DFT results

crystal, symmetry, case, functional, calculated smallest valence-to-conduction band gap at the same k-point [eV]
Ba3HfZr2O9, #123, -, mBJ, 4.454
Al2PAs, #156, lattice parameters set to Ga2PAs values, GW (G0W0@PBE), 2.857
Li2HfO3, C2/m, -, DFT (PBEsol), 4.564
WMoO6, #25, +1.5% (010) biaxial strain, hybrid DFT (HSE06), 1.846
WMo2Si6, C222, +1.5% biaxial strain in the (010) plane, HSEsol, 1.063
NaSbF6, Fm-3m, -, GLLB-SC, 9.313
MoSSe, -, "sheet, +3% biaxial strain in its plane", SCAN, 1.353
SnC, #186, -, HSE06@PBE, 1.689